First-principles data

[GGA-PBEsol] LaCO3F (P-62m), +1.2% shear strain between [0001] and [11-20]: strain energy Es = 0.198 meV/atom, shear stress σs = 0.434 GPa
[HSE] Ga3InPSb3 (Cm): formation energy per atom = 0.06 eV/atom
[r²SCAN] TaTe2 (R3m): N(E) within ~0.2 eV of EF = 0.849 states/eV per atom, Fermi-surface average of vF = 2.766 10⁵ m/s
[r²SCAN] Al4CuAg (R-3m), lattice parameters set to RuCuAl4 values: N(E) within ~0.2 eV of EF = 0.264 states/eV per atom, direction-averaged Drude plasma frequency = 7.768 eV, intraband plasma frequency ωp (E ∥ ab) = 7.935 eV, Drude ħω_p (c-axis component) = 7.422 eV, orientation-averaged ρλ product = 9.845 10⁻¹⁶ Ω m², product of resistivity and electron mean free path in the ab plane = 9.407 10⁻¹⁶ Ω m²
[MACE-MPA-0 (machine-learned potential)] Y3SbSe2 (Immm): softest optical mode frequency at q = 0 (negative if unstable) = 54.23 cm⁻¹
[MACE-MPA-0 (machine-learned potential)] BaCdPt2O6 (Amm2) (remark: doubtful: the cell is unstable against strain in DFT): Hill shear modulus = 30.08 GPa, E_Hill = 83.08 GPa, ν_VRH = 0.381, vL (polycrystal) = 4.101 km/s, vt (polycrystal) = 1.798 km/s, Debye temperature from elastic constants = 256.2 K
[r2SCAN+rVV10] rhombohedral FeLaO3, -3% [0001] uniaxial strain (remark: doubtful: the average over energy may be far from the value at the Fermi level itself, and can even change the other way): N(E) within ~0.2 eV of EF = 0.269 states/eV per atom
[B3LYP] PNbO4 (Cmcm): calculated band gap = 3.62 eV